DFT results

4H-carborundum, Ni incorporated on the Si sublattice, 4H polytype, charge +1, spin 1/2, on the hexagonal site of Si, about Cs symmetry, nucleus: Si with 4 C at 1.87 to 1.89 Å, 3.13 Å from the atom with the most spin, mean of 2 alike
functional: r2SCAN on HSE06 geometries
remark: the isotropic part lacks core polarization
A<sub>iso</sub>(²⁹Si): -13.0 MHz
axial component b of the ²⁹Si hyperfine tensor (A∥ = a + 2b): -2.13 MHz